DFT results

## gas-phase reaction P(OiPr)3 → P(OiPr)2 + OiPr
a collision-limit estimate on PBE0-D3(BJ) results
remark: not checked against measurements
log10 of an upper bound on the high-pressure rate constant in s⁻¹ (200 °C): -20.2
log10 of an upper bound on the high-pressure rate constant in s⁻¹ (300 °C): -13.0
log10 of an upper bound on the high-pressure rate constant in s⁻¹ (400 °C): -8.0

## TiAlN$_2$ in I4$_1$/amd, Pt diffusing by the vacancy mechanism, ordered-alloy cell, substitutional defect at N as a complex with a N monovacancy
optB86b-vdW on r2SCAN geometries results
remark: not checked against measurements
solute-vacancy binding energy (positive if they attract): 1.09 eV

## the reaction CH3Cl* → CH3* + Cl* on Ni-terminated δ-Ni2Si(100) (axes b < a < c)
r2SCAN+rVV10//rev-vdW-DF2 results
remark: the same calculation in rev-vdW-DF2 missed its lab check
activation barrier from the adsorbed reactant: 0.72 eV
energy of the transition state relative to the gas-phase reactant: -0.19 eV

## the gas-phase reaction [Sn(NEt2)2]2 → 2 Sn(NEt2)2
ωB97M-V//PBE0-D3(BJ) results
remark: not checked against measurements
dissociation enthalpy at 298 K: 137.8 kJ/mol
Gibbs energy of reaction at 298 K and 1 bar: 69 kJ/mol
Gibbs energy of reaction at 500 K and 1 bar: 23 kJ/mol
Gibbs energy of reaction at 700 K and 1 bar: -21 kJ/mol

## nickel monosilicide (NiSi) in Pnma, MnP-type phase, lattice parameters b < a < c, strained equibiaxially in tension parallel to (010), stress-free along the normal
RPBE results
remark: not checked against measurements; the functionals may not fail in the same way; not well converged with the k-mesh, so an early peak may not be real
ideal biaxial strength (first peak of the true stress): 1.86 GPa
engineering biaxial strain at the peak stress: 1.7 %

## C(0001) (graphite), one impact of a neutral 56 eV Ar atom, incident along the normal, aimed at a point 0.1 Å from the middle of the widest gap between the top atoms, on a line that passes 1.32 Å from C at the top and 1.36 Å from C at the top, slab at 0 K
r2SCAN molecular dynamics results
remark: one trajectory, not a mean
greatest depth of the Ar (below the host's highest atom, negative above it): 0.25 Å
closest approach of the projectile to any C atom: 1.69 Å

## gas-phase silylation Rh(C2H4)2Cp + SiH4 → Rh(C2H4)2(SiH3) + CpH
PBE0-D3(BJ)//ωB97X-D3(BJ) results
remark: not checked against measurements
reaction enthalpy at 298 K: 95.8 kJ/mol

## adsorbate-free Cu(111), Cl atom (bonded to 3 Cu of the surface; one of 2 alike) of the adsorbed product of the step MoO2Cl* → MoO2* + Cl* (earlier: MoO2Cl2 dissociates at its bond to Cl), surface coverage 1.14 nm⁻²
r2SCAN+rVV10 results
remark: the product may have lower forms
shortest bond length Cl-Cu (to the surface): 2.31 Å
longest bond length Cl-Cu (to the surface): 2.37 Å
height above the adsorbate-free surface's top heavy atom: 1.8 Å